Computed values

SrS3 (Aea2), (010) surface, 12.1 Å film / DFT-LDA / calculated band gap: 1.13 eV
PtIrTi(11-20) slab (P6_3/mmc), 8.7 Å thick film / DFT-LDA / calculated band gap: 0.00 eV
Bi2CoTi4 (I4/mcm) / HSEsol / calculated band gap: 0.00 eV
Ni2PtRu(100) slab (I-4m2), 7.3 Å thick film / HISS / calculated band gap: 0.00 eV
Bi3Sb2Te2(100) slab (C2/m), 7.2 Å thick film / GGA-PBEsol / calculated band gap: 0.00 eV
Ba (barium metal), film, in (0001) orientation,, thickness ≈ 14 Å, Ca substituted for the outermost Ba / r²SCAN / calculated band gap: 0.00 eV
In2Ag3Ca2(100) slab (C2/m), 15.3 Å thick film / r²SCAN / calculated band gap: 0.00 eV
Au2TlKTe2 (P-3m1) / GGA-PBEsol / calculated band gap: 0.00 eV
ordered Sr0.75Ca0.25S (P4/mmm) / HSE / calculated band gap: 3.44 eV
YCoGe2 (Cmcm), (100) surface, 10.2 Å film / HSE / calculated band gap: 0.00 eV
AuIr2Y3Mg3, film, in (10-10) orientation,, film thickness ~13 Å, plane indexed on the ordered lattice, Sc replacing the outermost Y atoms / TASK / calculated band gap: 0.00 eV
NaSrPb3B3N6 (R-3m) / WC / calculated band gap: 0.20 eV
WZnCd2O6 (P2_1/c) / HSE / calculated band gap: 4.02 eV
Al5AsP3Sb (Cm) / PBEsol+D3 / calculated band gap: 0.60 eV
Th2K3Rb5Se8 (P1) / HSE / calculated band gap: 2.50 eV
ordered CdSe0.5Te0.5(100) slab (P4/nmm), 4.2 Å thick film / r²SCAN / calculated band gap: 0.97 eV
AsSe2 (C2/m) / HSE06+D3 / calculated band gap: 1.14 eV
SrHN(001) slab (Cmcm), 8.1 Å thick film / HSE / calculated band gap: 2.05 eV
Al5NiFe4(110) slab (P4/mmm), 6.1 Å thick film / HSE / calculated band gap: 0.00 eV
Bi3Te4 (R-3m), two-dimensional crystal, number of layers: 1 / rev-vdW-DF2 / calculated band gap: 0.00 eV
Cs2GeF2Cl4(100) slab (I4/mmm), 10.5 Å thick film / HSE / calculated band gap: 4.62 eV
HfNb2Sn (P21/m), (100) surface, 8.5 Å film / HSE12 / calculated band gap: 0.00 eV
MoTaSi(010) slab (Ima2), 6.0 Å thick film / HSE / calculated band gap: 0.00 eV
Mn2Ga2Se5 (P-3m1), sheet, 2 layers / optB86b-vdW (remark: not the ground state) / calculated band gap: 0.00 eV